Simulation summary

Within r2SCAN+rVV10, Ca2PbS3 [#164] is found to have an average electron effective mass of 0.56 m_e.
Mg5Al6O14 [P-1] was studied in r2SCAN meta-GGA, where its modulus of rigidity (G) equals 110 GPa and its modulus of elasticity equals 275 GPa.
Ga2GeSbAs [Imm2] was studied in r2SCAN+rVV10, where its theoretical density equals 5.47 g/cc, its ΔE vs. competing phases equals 40 meV/atom and its E_coh equals 3.41 eV atom⁻¹.
Within r2SCAN meta-GGA, Sc3Se4 [Pm-3m] (spin-orbit: if heavy) is found to have an electrical resistivity due to phonon scattering at room temperature in the direction of highest conductivity (r²SCAN plus any spin-orbit coupling correction) of 29.48 μΩ·cm, a r2SCAN electrical resistivity anisotropy ratio (max/min, including any SOC correction) of 1.00, an electron-phonon resistivity at 77 K in the Ziman approximation of 3.18 μΩ·cm, a r2SCAN phonon-limited temperature coefficient of resistivity α at room temperature with any correction for spin-orbit coupling of 0.382 % per K, a τ_Drude (300 K, r2SCAN, SOC-corrected where applicable) of 13.8 fs and a r²SCAN intraband plasma frequency with spin-orbit coupling correction, if any of 3.47 eV.